With DFT (PBEsol), we obtain for a FeCo₂Ni(112̄0) slab in R3m, #160 (film 7.4 angstroms in thickness) a γ_surf of 2.79 J m⁻².
With r2SCAN meta-GGA, we obtain for Mn substituting for W in D019 WIr3 in P63/mmc (25% Mn) a cell parameter a of 5.496 angstrom, a c of 4.395 angstrom, an average bond length at the dopant site (12 nearest neighbors) of 2.742 angstrom and a relative variation of the volume per atom of -0.504 %.
Calculations on a neutral vacant tellurium site (Va_Te) (6-fold site) in a sheet of Bi₂Sb₂S₃Te₃ (20-site supercell) with HSE12 yield a computed largest gap near E_F of 0.738 eV and a computed HOMO-LUMO gap of 0.308 eV.
With TASK, we obtain for Hf₃Fe₂In₃ in P31m, #157 a density of states within about 0.4 eV of the Fermi energy of 0.668 states/eV per atom.
With DFT-LDA, we obtain for Mn substituting for Ge in Cr3Ge in Pm-3n (1 in 8) (remark: doubtful) a total magnetic moment per cell of 0.688 Bohr magnetons.
Calculations on substitutional iodine on the selenium site (I_Se) (site 3 of 3) in Ba₂UCu₂Se₅ in C2/m, #12 (1-in-15 replacement) with TASK yield a total magnetic moment per cell of 7 Bohr magnetons and a largest on-site spin moment of 2.450 Bohr magnetons.
With HSE06 hybrid DFT, we obtain for a (110) film of MgNi2Ga (about 8 Å thick, with In for the outermost Ga) a computed band-gap energy of 0.00 eV.
Calculations on substitutional rhenium on the arsenic site (Re_As) in silver tetrathioarsenate in Pmn2₁, #31 (1-in-4 replacement) with r2SCAN meta-GGA (remark: doubtful: two programs disagree under PBEsol) yield a largest on-site spin moment of 0.939 Bohr magnetons.